DFT results

At the SG4 level, Nb$_4$Si$_4$BiSb$_3$ (I4mm) (remark: doubtful: it includes the strain energy of another functional's geometry) shows a ΔH$_{mix}$ relative to NbSiSb (P4/nmm) and NbSiBi (P4/nmm) of 6.867 meV atom⁻¹.